First-principles data

the (11-22)[1-100] symmetric tilt grain boundary in hcp Ru, pulled along its normal at 0 K with the lateral lattice held, 44-site bicrystal 4.7 Å across at its narrowest with boundaries 13 Å apart, 450 eV cutoff, strain counted from the clean bicrystal's length, tension positive
functional: DFT-PBEsol
axial stress at an applied strain of 13.5%: 40.3 GPa
axial stress at an applied strain of 15%: 40.3 GPa
axial stress at an applied strain of 18%: 40.3 GPa

the reaction tmm* → CH2C(CH)CH2* + H* on Al-terminated NiAl(100), tmm: trimethylenemethane
functional: rev-vdW-DF2
stretched C-H bond length in the TS geometry (bond breaking): 1.86 Å
magnitude of the imaginary vibrational wavenumber at the saddle point, slab kept rigid: 932 1/cm
net Bader charge of the adsorbate at the transition state: -2.18 e
ΔZPE‡ (forward): -0.18 eV

amorphous In-Ga-O with In:Ga = 1:1, O atom (bonded to 2 In and 1 Ga; 3.86 Å from the defect) at an O vacancy (charge +2; the missing O was bonded to 1 In and 3 Ga; nearest metals Ga at 2.2 Å, Ga at 2.3 Å, Ga at 2.3 Å, In at 2.7 Å and Ga at 3.0 Å)
functional: DFT-r2SCAN
remark: not checked against measurements; a learned potential made the glass; without the cell's charged background, about 0.2 eV higher per unit of positive charge; with the core hole its sign may differ
initial-state O 1s core-level shift (CLS) from the mean O binding energy in the defect-free film: 0.27 eV
defect-induced initial-state shift in the O 1s binding energy of the same atom: 0.36 eV

hydroxylated bixbyite Y2O3(111) with 3.1 bridging OH nm⁻², reaction OH* + MeOH → OMe* + H2O (surface group's replacement), calculated in a cell of 1.94 square nanometers
functional: HSE06-D3(BJ)//r2SCAN+rVV10
calculated thin-slab band gap with surface states for the starting surface: 4.64 eV
highest occupied level of the slab relative to the vacuum level before the reaction: -5.83 eV
slab LUMO energy relative to vacuum before the reaction step: -1.19 eV
calculated HOMO–LUMO gap of the thin slab at the TS (including surface states): 4.65 eV

wz-ZnO with a cation-site Cd concentration of 8.33%, (0001) epitaxial film, +1% biaxial strain, alloy modeled by one Zn44Cd4O48 SQS
functional: r2SCAN+rVV10
remark: not checked against measurements
electromechanical coupling factor kt²: 12.0 %

wurtzite gallium(III) nitride (P6_3mc), cadmium-manganese pair (Cd_Ga–Mn_Ga), charge +1, spin 1, about Cs symmetry, nucleus: Cd with 4 N at 2.15 to 2.28 Å, part of the defect, 3.24 Å from the atom with the most spin
functional: r2SCAN on HSE06 geometries
remark: the isotropic part lacks core polarization
¹¹¹Cd isotropic hyperfine coupling constant: -23.3 MHz
axial hyperfine parameter b of ¹¹¹Cd (defined by A∥ = a + 2b): -1.90 MHz

zinc-blende GaAs (F-43m), Ga on As's site, net spin 1 μB at charge -1 and 0 μB at charge -2
functional: HISS
remark: such values missed their lab check
photon energy of vertical emission on electron capture at charge -1, if radiative: 0.51 eV
vertical optical ionization energy, electron to the conduction band, initial charge state -2: 1.07 eV
E_em^vert (h⁺ capture, initial q = -2): 0.64 eV
vertical hole photoionization energy of the defect in charge state -1: 1.21 eV

a Ge dangling bond (backed by three Ge) near the interface of HfO2 on Ge(001), 0.7 Å into the Ge from interface 2, the lower (001) face of Ge against HfO2, total charge +1, reaction: Ge-H → bare Ge + H in a nearby bond
functional: r2SCAN + transition-state theory with a kT/h prefactor
remark: one path at one site in one model; an end point may not be fully relaxed; a carrier stays in the bands, so the reacting atoms have another charge; not checked against measurements
log10 of the ZPE-corrected forward rate constant in s⁻¹ at 125 °C: -7.2
log10 of the ZPE-corrected forward rate constant in s⁻¹ at 400 °C: 1.3

a-InGaZnO (In:Ga:Zn = 1:3:2), O atom (bonded to 1 In and 3 Zn; 3.33 Å from the defect) at interstitial H (charge +1; as a hydroxyl; nearest metals Ga at 2.4 Å, Zn at 2.6 Å, In at 3.0 Å, Ga at 3.1 Å and Zn at 3.3 Å)
functional: HSE06 on r2SCAN geometries
remark: such values missed their lab check; a learned potential made the glass
¹⁷O QCC (C_Q): -2.56 MHz

SiO2 on Si(001), O atom (bonded to 2 Si at 1.61 to 1.62 Å with an angle of 136°; 3.6 Å from the defect's centre; 0.3 Å into the Si from the interface) at B on Si's site with added H (charge 0; 3.5 Å into the Si from the interface) in a stack
functional: HSE06 ΔSCF
remark: atoms' shifts narrowly missed their lab check; one small model of the interface
ΔE_B(O 1s) relative to the same atom in the defect-free system: 0.10 eV

HfB2 (hafnium diboride) (P6/mmm), one F atom captured by the B monovacancy, F coordination: 3 Hf + 4 B
functional: DFT-r2SCAN
nearest F–Hf separation: 2.01 Å
nearest F–B separation: 2.34 Å
d(F–V_B) with the vacancy at the nearest ideal B site: 1.11 Å

Al2O3-covered GaN(0001), Al atom (bonded to 5 O at 1.81 to 1.98 Å; 2.3 Å from the defect's centre; 2.2 Å into the amorphous Al2O3 from the interface at the Ga face (0001) of GaN) at an O vacancy (charge +2; 1.1 Å into the amorphous Al2O3 from the interface at the Ga face (0001) of GaN) in a stack
functional: PBEsol ΔSCF on HSE06 geometries
remark: atoms' shifts narrowly missed their lab check; one small model of the interface; the glass has partly ordered; includes a wider rearrangement of the stack; the frozen core made Al's shifts 12% off in test molecules
ΔE_B(Al 2p) relative to the same atom in the defect-free system: 0.53 eV
Al 2p initial-state shift referenced to the same atom without the defect: 0.51 eV
contribution of final-state screening to the aluminum 2p XPS shift compared with the same atom without the defect: 0.02 eV

gaseous SeHI, name: hydridoiodoselenium
functional: G0W0@ωB97X-D3(BJ)//ωB97X-D3(BJ)
remark: not checked against measurements
ionization energy of occupied level 6, counted from the highest, degenerate levels grouped: 20.6 eV
ionization energy of occupied level 7, counted from the highest, degenerate levels grouped: 23.6 eV

formation of H* and Si* from SiH* on a CoSi2(110) slab whose termination exposes both Co and Si atoms
functional: RPBE//rev-vdW-DF2
intrinsic activation energy of the surface step, from the adsorbed reactant: 0.68 eV

the reaction CH2OH* → CHOH* + H* on Al/Cu-terminated η2-CuAl(001) (axes b < c < a)
functional: r2SCAN+rVV10//rev-vdW-DF2
remark: not checked against measurements
reaction energy for separately adsorbed reactants and products: 1.04 eV

Mo2C (dimolybdenum carbide) (Pbcn), one N atom captured by the C monovacancy
functional: DFT-r2SCAN
remark: not checked against measurements; the lowest interstitial has a host atom off its site, which may take a high barrier to reach; in the undisturbed crystal it would dissolve less, bind to vacancies more strongly and perhaps move faster
log10 of the vacancy concentration per host atom required to trap 50% of the N at 100 °C: -27.8
log10 of the vacancy concentration per host atom required to trap 50% of the N at 400 °C: -15.4
log10 of the vacancy concentration per host atom required to trap 50% of the N at 800 °C: -9.7

F-43m InSb containing 9.0×10²⁰ cm⁻³ of Mg_In defects (6.25% of In sites), periodically arranged neutral impurities, cell dimensions from r2SCAN+rVV10 for the undoped crystal, no spin-orbit interaction
functional: LAK on r2SCAN geometries
remark: the same calculation in HSE06 missed its lab check
calculated hole-induced band gap change in the pristine host (jellium model, equal carrier density): -0.004 eV
absorption-edge blueshift for the pristine host with as many holes and a uniform compensating background: 0.595 eV
optical effective mass for the same hole doping modelled by a uniform neutralising background instead of dopants: 0.408 m_0
unscreened plasma frequency ħω_p (undoped host, same hole density, compensating jellium): 1.75 eV

Zr at the coincidence interface of Cu(111) with Al-terminated wurtzite AlN(0001), one solute atom per 0.72 nm², matched at 13:9 surface cells, rotated by 13.9°, AlN strained by -2.2% and -2.2%
functional: DFT-PBEsol
remark: the same calculation in r2SCAN missed its lab check; an idealized interface, with no sites tried inside the AlN; the conductor would break within itself first
solute-induced change in the work of separation per solute atom in the Rice-Wang model, solute on the Cu side after fracture (negative = embrittling): 0.09 eV

amorphous Ga-Zn-O with Ga:Zn = 1:5, O atom (of a hydroxyl; neighbours Zn at 1.94 Å (which has 4 O), Zn at 2.05 Å (4 O), Zn at 2.07 Å (4 O); H at 1.003 Å; 1.0 Å from the defect) at interstitial H (charge +1; as a hydroxyl; nearest metals Zn at 2.4 Å, Zn at 2.4 Å, Zn at 2.6 Å, Zn at 2.8 Å and Zn at 2.8 Å)
functional: r2SCAN with a full core hole
remark: such values missed their lab check; a learned potential made the glass; includes a lasting rearrangement of the glass
O K-edge XAS onset shift vs. the same atom in the defect-free structure: 1.82 eV
change in oxygen K-edge X-ray absorption centroid energy from that of the same atom without the defect: 0.91 eV

wurtzite aluminum nitride (P6_3mc), yttrium-nitrogen pair (Y_Al–N_i), charge 0, spin 1/2, about Cs symmetry, nucleus: Al with 4 N at 1.90 to 1.92 Å, 2.96 Å from the atom with the most spin
functional: DD-PBE0 on HSE06 geometries
²⁷Al C_Q: 2.18 MHz
∫(ρ↑ − ρ↓) dV over the atom's Voronoi cell: -0.002 electrons

amorphous In-Ga-O with In:Ga = 2:1, O atom (neighbours Ga at 1.82 Å (which has 4 O), In at 2.04 Å (5 O), In at 2.19 Å (6 O)), defect-free quenched configuration #4
functional: DFT-r2SCAN
remark: not checked against measurements; a learned potential made the glass
initial-state O 1s core-level shift (CLS) from the mean O binding energy in the defect-free film: -0.56 eV

O-vacancy center plus extra F in the near-interface region of the Si4O5N2/Si(001) structure, 4.7 Å into the a-Si4O5N2 from interface 1
functional: DFT-HSE06
remark: one site in one model; not checked against measurements
F detachment energy to a free atom (electron chemical potential at Si midgap, positive if bound): 5.77 eV

Si(100)-(2×1), with one Br on each dimer atom, O atom (in Cl2MoO2; bonded to Mo) of reacted MoO2Cl2 (turned into BrCl2MoO2 (with Br from the slab, on Si)), coverage 0.85 per nm²
functional: PBEsol ΔSCF on r2SCAN+rVV10 geometries
remark: not checked against measurements; other products may be lower; less sure, as electrons probably drifted into a level that the hole pulls down
O 1s binding energy shift relative to O bonded to Mo in gas-phase MoO2Cl2: -1.99 eV

zinc-blende boron nitride, carbon-magnesium pair (C_N–Mg_B), charge -1, spin 1/2, about C3v symmetry, nucleus: N with 4 B at 1.55 to 1.58 Å, 2.6 Å from the atom with the most spin, mean of 6 alike
functional: DFT-HSE06
remark: the sign means little, as η is near 1
¹⁴N nuclear quadrupole coupling constant: 0.19 MHz
nuclear quadrupole coupling asymmetry η: 1

amorphous In-Ga-O with In:Ga = 1:2, O atom (bonded to 2 In and 1 Ga; 3.79 Å from the defect) at interstitial H (charge -1; as a hydroxyl; nearest metals In at 2.5 Å, In at 2.5 Å, Ga at 2.5 Å, Ga at 2.6 Å and In at 2.6 Å)
functional: LAK on r2SCAN geometries
remark: such values missed their lab check; a learned potential made the glass; metals trap two of the electrons, and in HSE06 such forms are almost never as stable as charge +1
¹⁷O QCC (C_Q): 4.66 MHz

bixbyite indium sesquioxide, indium-site lithium (Li_In), charge 0, C2 symmetry, local vibrational mode: the 3rd highest of 3, in a phonon gap
functional: DFT-r2SCAN
remark: may lie within the host's longitudinal optical band
fractional contribution to the kinetic energy of the mode from one oxygen atom located 2.11 Å from the defect lithium: 0.25
fractional contribution to the kinetic energy of the mode from one oxygen atom located 2.12 Å from the defect lithium: 0.25
kinetic energy distribution (KED) fraction for the O atom in the defect: 0.07
normalised kinetic energy distribution (KED) weight in the mode for a neighbouring O atom 1.51 Å away from the defect's O: 0.06
kinetic energy distribution (KED) fraction for the Li atom in the defect: 0.05

amorphous Ga-Zn-O with Ga:Zn = 1:2, Zn atom (neighbours O at 1.96, 2.07 and 2.09 Å; H at 1.82 Å; nearest metal Zn at 2.66 Å; 1.48 Å from the defect) at an O vacancy holding one H (charge 0; as H on metal; the missing O was bonded to 4 Zn; nearest metals Zn at 1.5 Å, Zn at 1.6 Å, Zn at 1.8 Å, Zn at 2.4 Å and Zn at 3.5 Å)
functional: DFT-r2SCAN
remark: not checked against measurements; a learned potential made the glass; the isotropic part lacks core polarization; this form is never the stable one in HSE06
⁶⁷Zn isotropic hf coupling: 76.7 MHz
principal ⁶⁷Zn hyperfine coupling constant of smallest magnitude: 65.3 MHz
principal ⁶⁷Zn HFCC (middle in magnitude): 72.9 MHz
⁶⁷Zn hyperfine principal value (largest in magnitude): 92.0 MHz

anatase TiO2 with 1 Be for Ti and 1 W for Ti in 16 formula units, lowest arrangement found, stress-free, space group P1
functional: DFT-PBEsol
remark: not checked against measurements
lowest optical phonon frequency at q = 0 (48-atom cell, no non-analytic correction): 68 1/cm
highest zone-centre optical phonon frequency in the 48-atom cell without LO-TO splitting: 964 1/cm

a-InGaZnO (In:Ga:Zn = 2:3:1), O atom (bonded to 1 In, 1 Ga and 2 Zn; 3.31 Å from the defect) at interstitial H (charge +1; as a hydroxyl; nearest metals Ga at 2.6 Å, Zn at 2.6 Å, In at 2.7 Å, In at 2.7 Å and In at 2.7 Å)
functional: HSE06 on r2SCAN geometries
remark: such values missed their lab check; a learned potential made the glass; the structure isn't a minimum in HSE06; includes a lasting rearrangement of the glass
¹⁷O QCC (C_Q): -4.61 MHz

amorphous In-Zn-O with In:Zn = 1:1, In atom (bonded to 5 O; 2.95 Å from the defect) at an O vacancy holding two H (charge +2; as one H on metal and a hydroxyl; the missing O was bonded to 2 In and 2 Zn; nearest metals Zn at 1.9 Å, In at 2.1 Å, Zn at 2.6 Å, In at 3.0 Å and In at 3.6 Å)
functional: LAK on r2SCAN geometries
remark: such values missed their lab check, which had only other elements; a learned potential made the glass
C_Q(¹¹⁵In): -104 MHz

VN (vanadium mononitride) (P-6m2), osmium diffusing by the vacancy mechanism, substituting for V, as a complex with a vacant V site
functional: DFT-r2SCAN
remark: not checked against measurements
vacancy–solute binding energy, positive for attraction: 0.71 eV

monoclinic HfO2 (P21/c), Ca on Hf's site next to a vacancy of O, on the O site with 3 Hf neighbours at a mean 2.08 Å, net spin 0 μB at charge +2 and 1 μB at charge +1, in a metastable form at charge +2
functional: DFT-HSE06
remark: may be a broken-symmetry spin state; one charge is never the lowest (negative U); the host also self-traps holes; from an extrapolated curve; such barriers missed their lab check, and real ones can be far lower
hole capture barrier E_b (classical, CCD, initial charge state q = +1): 0.16 eV
non-radiative hole-capture barrier by Marcus theory, starting from charge state +1: 0.18 eV